compound & space group & case & theory & remark & result \\
\hline
MgZn3Se4 & P-43m & arsenic incorporated on the selenium sublattice (As_Se), alloy with an ordered atomic arrangement & G₀W₀@r2SCAN + r2SCAN relaxation energies & a charge may not be stable; the host's gap may be too narrow; not converged with the cell's size; not checked against measurements & charge-state transition level (2+/+) referenced to the VBM 0.10 eV; charge-state transition level (+/0) referenced to the VBM 0.63 eV \\
Nb-substituted beta-Ga2O3 (C2/m, Ga-site fraction 1.67%, dopant concentration 6.3×10²⁰ cm⁻³) & - & periodic supercell, dopant charge state q = 0, site next to 6 O, undoped r2SCAN cell parameters, site point group m, SOC not included & TASK on r2SCAN geometries & not checked against measurements; dopant states pin the Fermi level, so the carrier count is an estimate & energy shift of the top of the valence band on doping, with the cores of the host atoms lined up -0.023 eV; spectral weight retained by the valence band edge 99 %; niobium character of the valence band edge 0.0 %; exchange splitting of the valence band maximum (minority minus majority spin) 0.000 eV; ΔEC on doping (host-core aligned) 0.031 eV; conduction-band-edge spectral weight after doping 96 % \\
pyridine adsorbed on β-Si3N4(0001) with 6.0 Si-H and 6.0 NH per nm² & - & intact molecule, surface coverage 0.67 nm^-2 & r2SCAN+rVV10 & - & E_def,surf 0.01 eV; distortion energy of the adsorbate, E_dist,ads 0.00 eV; interaction energy between the deformed adsorbate and the deformed surface -0.50 eV; dispersion component of the adsorption energy from the nonlocal correlation functional -0.26 eV \\
PtSe2 under PtSSe (S-Pt-Se from the bottom), AbC CaB-stacked bilayer & - & site order bottom to top, uppercase = anion, coherently strained layers & rev-vdW-DF2 & not checked against measurements & ΔV (top vacuum − bottom vacuum) 566.7 mV \\
free-standing (101) slab of tetragonal (P42/nmc) ZrO2 with 6 cation layers & - & Miller indices based on a 3.6 × 3.6 × 5.2 Å unit cell, unpassivated, 2 Lu_Zr + 1 V_O per 45 Å² cell, Lu in the first subsurface cation layer & PBEsol on r2SCAN+rVV10 geometries & not checked against measurements & Lu doping energy relative to bixbyite Lu2O3 as reactant and monoclinic ZrO2 as product -0.467 eV per Lu; change in vacuum-level offset upon doping (face nearer the dopants minus far face) -0.89 eV \\
BP (space group F-43m) doped with C to 1.3×10²¹ cm⁻³ (3.12% substitution of P) & - & regularly spaced neutral dopants, constrained to the pristine r2SCAN cell, no SO coupling & LAK on r2SCAN geometries & not checked against measurements & rms hole–impurity matrix element times supercell volume at momentum transfer 0.69 Å⁻¹, 0.43 eV from the band edge 24 eV Å³ \\
perovskite BaTiO3 with 3 Nd for Ba and 3 Al for Ti in 8 formula units & - & one quasi-random cell, stress-free, space group P1 & r2SCAN+rVV10 & not checked against measurements & CN_eff(Nd) 11.1; largest Nd displacement magnitude u_max from ideal positions 0.20 Å; mean distance between titanium and its coordinating neighbours 1.956 Å; minimum bond length around Ti 1.896 Å; CN_eff(Ti) 6; largest Ti displacement magnitude u_max from ideal positions 0.07 Å \\
gas-phase ion-pair formation e⁻ + CrO2(OEt)2 → CrO(OEt)2⁺ + O⁻ + e⁻ & - & - & r2SCAN-D4//ωB97X-D3(BJ) & not checked against measurements; the double hybrid and the other functionals disagree & thermodynamic threshold energy at 0 K 11.46 eV \\
freestanding (001)-oriented ZrO2 thin film 6 cation layers thick, cut from the ferroelectric orthorhombic Pca2_1 phase & - & P along c, 1×2 supercell, 2 × (OH⁻ on the P+ face, H⁺ on the P− face), 1 Al_Zr and 1 F_O per 53 Å² cell, dopants in the surface cation layer of the P− face & r2SCAN+rVV10 & this method missed its lab check; includes a rearrangement of a face with the dopants in the middle & segregation energy relative to the film center (negative = favorable) -1.194 eV per Al \\
reaction Cu(Me-amd)* → Cu* + Me-amd* on Al-terminated θ-CuAl2(001) precovered with 16.4 H per nm² & - & 1.46 nm² cell, Me-amd: N,N'-dimethylacetamidinate & harmonic transition-state theory on r2SCAN+rVV10//rev-vdW-DF2 & the same calculation in rev-vdW-DF2 missed its lab check on clean surfaces' barriers; the saddle has no imaginary mode on a rigid slab; the surface itself rearranges; the layer rearranges into a higher form than its reference, and a lower one may exist; the search may have missed a lower arrangement of the layer; may include a further rebuilding of the surface; may be too fast, as any rise to the separated fragments isn't counted & base-10 logarithm of the reaction probability per incident gas molecule at 300 °C, if not blocked by the layer 0.0 \\
monoclinic ZrO2 & P21/c & carbon-nitrogen pair (C_O–N_O), charge 0, spin 1/2, on the O site with 4 Zr at a mean 2.21 Å and the O site with 3 Zr at a mean 2.09 Å, about C1 symmetry, nucleus: Zr with 6 O at 2.07 to 2.31 Å and 1 C at 2.41 Å, 3.69 Å from the atom with the most spin & PBEsol on HSE06 geometries & this charge is never the stable one; the isotropic part lacks core polarization & ⁹¹Zr dipolar hyperfine term T (A∥ = a_iso + 2T) -6.28 MHz \\
3C-GaP & - & tellurium-hydrogen pair (Te_P–H_i), charge +1, spin 1/2, about Cs symmetry, nucleus: Ga with 3 P at 2.32 to 2.36 Å, 1 H at 2.61 Å and 1 Te at 2.66 Å, 3.69 Å from the atom with the most spin & hybrid DFT (HSE06) & this charge is never the stable one & net spin within the atom's Voronoi cell 0.042 electrons; spin-up minus spin-down s occupation in the atom's PAW sphere 0.020 electrons; p-orbital spin population in the atom's PAW sphere 0.026 electrons; atomic d spin population ρd (PAW sphere) 0.001 electrons \\
monoclinic HfO2 & P21/c & interstitial Ir, charge 0, spin 1/2, about C1 symmetry & DD-PBE0 on HSE06 geometries & this charge is never the stable one & net spin magnetization summed over all Hf sites 0.08 electrons; net spin magnetization summed over all Ir sites 0.57 electrons; net spin magnetization summed over all O sites 0.35 electrons \\
reaction Ni(iPr-amd)2* + H* → Ni(iPr-amd)* + HiPr-amd* on Si-terminated NiSi2(111) & - & HiPr-amd: N,N'-diisopropylacetamidine, iPr-amd: N,N'-diisopropylacetamidinate & optB88-vdW//rev-vdW-DF2 & this method puts whole depositions too far uphill & ΔrE for separately adsorbed species -1.46 eV \\
gaseous RuCl3(NH2) & - & name: amidotrichlororuthenium & binary-encounter-Bethe (BEB) theory on G0W0 levels//ωB97X-D3(BJ) & not checked against measurements & ⟨σ_ion v⟩ for Maxwellian electrons at kT_e = 2 eV 5.2e-16 m³/s; ⟨σ_ion v⟩ for Maxwellian electrons at kT_e = 3 eV 4.3e-15 m³/s; ⟨σ_ion v⟩ for Maxwellian electrons at kT_e = 5 eV 2.8e-14 m³/s; ⟨σ_ion v⟩ for Maxwellian electrons at kT_e = 10 eV 1.4e-13 m³/s \\
amorphous oxide with a metal composition of In:Ga:Zn = 1:3:6 & - & O atom (bonded to 4 Zn; 3.22 Å from the defect) at an O vacancy (charge +2; the missing O was bonded to 1 Ga and 2 Zn; nearest metals Zn at 2.3 Å, Zn at 2.4 Å, Zn at 2.9 Å, Ga at 3.0 Å and Ga at 3.1 Å) & LAK on r2SCAN geometries & such values missed their lab check; a learned potential made the glass; includes a lasting rearrangement of the glass & ¹⁷O quadrupolar coupling constant C_Q 2.45 MHz \\
product complex of the gas-phase ligand exchange Sc(MeCp)3 + AlCl3 → Sc(MeCp)2Cl + Al(MeCp)Cl2 & - & spin multiplicity 1 & r2SCAN-D4//ωB97X-D3(BJ) & not checked against measurements & ΔH_298 with respect to the isolated reactants -177.4 kJ/mol \\
non-crystalline Ga-Zn oxide of metal composition Ga:Zn = 1:1 & - & O atom (bonded to 1 Ga and 3 Zn at 1.85 to 2.29 Å), defect-free, melt-quenched sample 5 & LAK on r2SCAN geometries & such values missed their lab check; a learned potential made the glass & ¹⁷O quadrupolar coupling constant C_Q -3.20 MHz \\
O vacancy in the near-interface region of the SiO2/4H-SiC stack with polar interfaces, model 3 & - & 5.3 Å from interface 1 on the amorphous SiO2 side, Si-face (0001) 4H-SiC/SiO2 interface, bonded to 2 Si atoms & TASK & one site in one model; not converged with the cell's size; the same calculation in HSE06 missed its lab check & trap energy ET − EV for the +2/0 transition, with EV of 4H-SiC 0.55 eV \\
amorphous In-Zn oxide (In:Zn = 1:3) & - & Zn atom (bonded to 5 O; to 4 O without the defect; 2.67 Å from the defect) at interstitial H (charge -1; as a hydroxyl; nearest metals Zn at 2.5 Å, In at 2.5 Å, Zn at 2.6 Å, In at 2.7 Å and Zn at 2.7 Å) & DFT (r2SCAN) & not checked against measurements; a learned potential made the glass; it may ionize in a larger cell; metals trap two of the electrons, and in HSE06 such forms are almost never as stable as charge +1; without the cell's charged background, about 0.2 eV higher per unit of positive charge; with the core hole its sign may differ & initial-state Zn 1s core-level binding energy shift relative to the Zn average in the defect-free film -0.29 eV; Zn 1s BE shift (initial state only, same atom, defective minus pristine) -0.12 eV \\
diamond-cubic Ge & Fd-3m & vanadium at an interstitial site, lowest-energy configuration for each charge state & hybrid DFT (HSE06) & a doubtful electronic state & lowest principal value of the force dipole tensor at defect charge q = +1, Fermi level at the top of the valence band (positive when it dilates the crystal) 4.6 eV; intermediate principal value of the elastic dipole tensor (positive = expansive) for charge state +1, Fermi level at the VBM 6.0 eV; P1 in the +1 charge state for EF = Ev (elastic dipole principal values ordered P1 ≥ P2 ≥ P3, positive for dilatation of the crystal) 6.0 eV \\
gaseous RhOCl & - & name: chlorooxorhodium & G0W0@ωB97X-D3(BJ)//ωB97X-D3(BJ) & not checked against measurements & binding energy of the occupied level numbered 7 from the HOMO, degenerate sets counted once 12.1 eV; binding energy of the occupied level numbered 8 from the HOMO, degenerate sets counted once 12.5 eV; binding energy of the occupied level numbered 9 from the HOMO, degenerate sets counted once 12.6 eV; binding energy of the occupied level numbered 10 from the HOMO, degenerate sets counted once 13.1 eV; binding energy of the occupied level numbered 11 from the HOMO, degenerate sets counted once 13.6 eV; binding energy of the occupied level numbered 12 from the HOMO, degenerate sets counted once 14.4 eV \\
a 2-atom Mg cluster on bare GaN(10-10) & - & lowest form found, unreacted with the surface & r2SCAN+rVV10 & this method missed its lab check; the intact adatom is only metastable & energy gain per atom on clustering of isolated adatoms (positive if clustering is favorable) 0.01 eV; binding energy of one atom to the rest of the adsorbed cluster, relative to an isolated adatom (positive if bound) 0.03 eV \\
the reaction Rh(cod)(Cp)* → Rh(cyclo[CH2CH2CHCHCH2CHCHCH])(Cp)* + H* on Rh(211) precovered with 11.2 H per nm² & - & 1.78 nm² cell, cod: 1,5-cyclooctadiene & harmonic transition-state theory on rev-vdW-DF2 & this method missed its lab check on clean surfaces' barriers; the barrier may be too high, as the path starts above the reactants' lowest state; may be too fast, as any rise to the separated fragments isn't counted & base-10 logarithm of the reaction probability per incident gas molecule at 300 °C, if not blocked by the layer 0.0 \\
polar orthorhombic (Pca21) ZrO2 with Ba on 6.25% of the cation sites and compensating vacancies on 3.12% of the O sites & - & (001) film at +2% biaxial strain, one quasi-random Zr30Ba2O62 cell, uniform polarization reversal with oxygen crossing the cation planes, through Pbcm & r2SCAN+rVV10 & not checked against measurements & polarization switching barrier 122.0 meV per formula unit; energy difference between the reversed and initial states at fixed dopant positions 0.1 meV per formula unit; ½ΔP on switching, c-axis component 64.6 μC cm⁻² \\
HfZrO4 & Pc & Sc on Hf's site next to Sr on Hf's site, polar orthorhombic phase, Hf and Zr in alternate (001) planes, charge 0, spin 1/2, about C1 symmetry, nucleus: Zr with 7 O at 2.01 to 2.29 Å, 4.04 Å from the atom with the most spin & hybrid DFT (HSE06) & a lower, rearranged state exists; the isotropic part lacks core polarization & ⁹¹Zr dipolar hyperfine term T (A∥ = a_iso + 2T) -5.25 MHz \\
amorphous oxide with a metal composition of In:Ga:Zn = 2:1:3 & - & In atom (bonded to 6 O at 2.15 to 2.37 Å), defect-free, melt-quenched sample 5 & r2SCAN with semicore states & such values missed their lab check, which had only other elements; a learned potential made the glass & C_Q(¹¹⁵In) 99 MHz \\
loss of one F atom from adsorbed MoF6 to the Mo(321) surface, leaving MoF5* and F*, at a fluorine precoverage of 10.8 atoms per nm² & - & 1.11 nm² of surface per periodic cell & RPBE//rev-vdW-DF2 & it may split as it lands; the reactant is unbound in this method, so this means little & activation energy from the adsorbed reactant 0.10 eV \\
wurtzite ZnO & P63mc & Mg on Zn's site next to Si on Zn's site, charge +2, Cs symmetry, local vibrational mode: the 8th highest of 9 found about its light atoms, in a phonon gap & DFT (r2SCAN) & further local modes may be missing & vibration angle of the defect's Mg atom with respect to the c-axis 35 ° \\
amorphous SiO2 (OSiMe3: 2.1 nm⁻², OH: 2.1 nm⁻²) & - & C atom (in C11H20O2; bonded to 4 C; one of 2 alike) of reacted 2,2,6,6-tetramethyl-3,5-heptanedione (enol) (turned into C12H23O2 (with CH3 from the slab, on Si)), surface coverage 0.69 nm⁻² & r2SCAN ΔSCF on r2SCAN+rVV10 geometries & its lab check passed, but had no case like this; one small patch, and a learned potential made the glass; the surface is metastable, as it has a lower form; other products may be lower & BE(C 1s) relative to E_vac of the surface prior to adsorption (single-line experimental calibration) 289.54 eV \\
second TS in the oxidation of the Ge-Si linkage of the GeH2F-SiH3 SiGe cluster by anionic HO2⁻ in aqueous solution & - & 3 further explicit waters, etchant at 1 mol/L, multistep oxidation; at this point: Si-O forms and Ge-O breaks & ωB97M-V/SMD//B3LYP-D4 & the vibrations don't confirm a saddle & Ge(central)–Si(leaving) Wiberg index 0.96; partial charge on the central Ge from IAO population analysis 0.68 e; intrinsic atomic orbital (IAO) charge of the departing silicon 0.44 e \\
a shorted capacitor of polar (Pca21) Hf0.5Zr0.5O2 (001) between Ta-ended TaN(111) electrodes & - & 8 cation planes thick, ordered alloy, rock-salt TaN strained to fit the film, abrupt single-domain model, polarization counted from cubic fluorite, with 1/2 O removed and 1/2 N added for each outermost cation at its top interface, polarized away from the top interface & LDA on r2SCAN+rVV10 geometries & the same calculation in HSE06 missed its lab check; an electrode reconstructed & φBn at the interface where P points from the electrode into the film 1.12 eV; Schottky barrier for electrons ΦBn (P toward the contact) 1.55 eV; hole Schottky barrier height with polarization pointing away from the interface 2.88 eV; hole Schottky barrier height with polarization pointing toward the interface 2.45 eV \\